First-principles data

Ti2PdGe2 (space group P4/mbm, #127); r2SCAN+rVV10; heat of formation: -0.64 eV atom⁻¹
Ti2Zr3HfS4Se8 (space group P1, #1); r2SCAN+D3(BJ); heat of formation: -1.57 eV atom⁻¹
In2Ag3Au3 (space group P3m1, #156); PET-OMat-S (machine-learned potential); heat of formation: 0.01 eV atom⁻¹
Ga8ZnNi6 (space group R-3, #148); MACE-MPA-0 (machine-learned potential); heat of formation: -0.39 eV atom⁻¹
Hg2Ge2P3As (space group C2); HSE; heat of formation: -0.02 eV atom⁻¹
In5AgY (space group P4/mmm, #123); optPBE-vdW (remark: doubtful: it includes the strain energy of another functional's geometry); heat of formation: -0.19 eV atom⁻¹
Mg3CdB8 (space group P6/mmm); LAK (remark: doubtful: it includes the strain energy of another functional's geometry); heat of formation: 0.04 eV atom⁻¹
GaAlBaO4 (space group P63, #173); WC (remark: doubtful: it includes the strain energy of another functional's geometry); heat of formation: -2.58 eV atom⁻¹
Al2RhIr (space group Fm-3m, #225); HSE (remark: doubtful: it includes the strain energy of another functional's geometry); heat of formation: -1.27 eV atom⁻¹
SnCu2Cl6 (space group R3, #146); SevenNet-l3i5+D3(BJ) (machine-learned potential); heat of formation: -0.80 eV atom⁻¹
MnFeAlB2 (space group C2/m); optB88-vdW (remark: doubtful: it includes the strain energy of another functional's geometry); heat of formation: -0.40 eV atom⁻¹
GaBAl3N5 (space group Cm, #8); PET-OMat-S (machine-learned potential); heat of formation: -1.06 eV atom⁻¹
Al2In3P5 (space group C2/m, #12); SOGGA (remark: doubtful: it includes the strain energy of another functional's geometry); heat of formation: -0.13 eV atom⁻¹
RuSnSr2O6 (space group C2/m, #12); GGA-PBEsol; heat of formation: -2.03 eV atom⁻¹
PdAu3In (space group Cmcm); optPBE-vdW (remark: doubtful: it includes the strain energy of another functional's geometry); heat of formation: -0.19 eV atom⁻¹
CoMgO3 (space group R-3, #148); GGA-PBEsol; heat of formation: -1.69 eV atom⁻¹